Au3BrI2 in C2/m, #12 by optB86b-vdW => calculated band gap 1.35 eV
K2MgBeF6 (potassium magnesium beryllium fluoride) in Fm-3m, #225 by HSE06 => calculated band gap 10.10 eV
Rb2LiAlF6 (rubidium lithium aluminum fluoride) in Fm-3m, #225 by an optimally tuned hybrid with spin-orbit coupling => calculated band gap 13.32 eV
HgPt4S5 in I-4m2 by r2SCAN => calculated band gap 0.67 eV
BrCuHgS in Pmma, #51 by HSE06 => calculated band gap 1.87 eV
TaBO4 in I41/amd by evGW0 => calculated band gap 5.74 eV
Ta4Ni5Si3 (tantalum nickel silicide) in Amm2, #38 by PBE => calculated band gap 0.00 eV
LaPdAs (lanthanum palladium arsenide) in I41md, #109 by r2SCAN => calculated band gap 0.00 eV
GdBi2O4(IO3) in Cm by r²SCAN+rVV10 => calculated band gap 1.45 eV
LiFeAsO4 in Pc by r²SCAN+U => calculated band gap 2.23 eV
Sr3CaMn2O6(OH)2 in P1 by r²SCAN+rVV10 => calculated band gap 0.69 eV
LiCaYF6 in P3 by HSE06 => calculated band gap 10.42 eV
GaBS3 in Cc by HSE06 => calculated band gap 3.04 eV
PbSb2Te4 in R-3m, #166 by HSE06 => calculated band gap 0.81 eV
ClLuO in P213, #198 by r2SCAN => calculated band gap 5.79 eV
RbMgHfF7 (rubidium magnesium hafnium fluoride) in Cmcm, #63 by DD-r²SCANH with spin-orbit coupling => calculated band gap 12.59 eV